| Crystal | System | Functional | Remark | Stable charge state q for EF anywhere in the GaN band gap [e] |
|---|---|---|---|---|
| Ga dangling bond (backed by three N) with the Ga replaced by Mg, near the interface of SiO2 on the polar faces of GaN | 0.6 Å into the GaN from its (0001) gallium-face interface with SiO2 (interface 1) | HSE06 | one site in one model; shallow levels aren't counted | 0.00 |
| Si on Ga's site near the interface of pseudomorphic Al0.25Ga0.75N on GaN(0001) | 4.2 Å into the Al0.25Ga0.75N from interface 1, the Ga face, (0001), of GaN against Al0.25Ga0.75N | r2SCAN | one site in one model; shallow levels aren't counted | 1 |
| O at the N site near the GaN(0001) interface with Al2O3 on top | depth 3.5 Å in GaN, interface 2 = N-polar (000-1) GaN meeting Al2O3, 4 Ga nearest neighbours | HSE06 | one site in one model; shallow levels aren't counted | 1 |
| C on N's site with added H near the interface of Si3N4 on the polar faces of GaN | 3.9 Å into the GaN from its (0001) gallium-face interface with Si3N4 (interface 1) | HSE06 | one site in one model; shallow levels aren't counted | 0.00 |